First-principles data

An O atom (bonded to 2 In and 1 Ga; 3.00 Å from the defect) at interstitial H (charge +1; as a hydroxyl; nearest metals In at 2.4 Å, Ga at 2.4 Å, Ga at 2.5 Å, In at 2.6 Å and In at 3.8 Å) in amorphous In-Ga oxide (In:Ga = 1:1) was studied in HSE06 on r2SCAN geometries (remark: such values missed their lab check; a learned potential made the glass), where its ¹⁷O quadrupole coupling constant (C_Q) equals 4.95 MHz.